Computed values

Calculations on AuPd5As2 (space group No. 71) with r2SCAN yield a Vzz at the As nucleus of -8.61 ×10²¹ V/m², an As quadrupolar asymmetry parameter ηQ of 0.64, a magnitude of the As quadrupole coupling constant of 64.7 MHz and a highest zero-field quadrupole resonance frequency of the As nuclei of 34.5 MHz.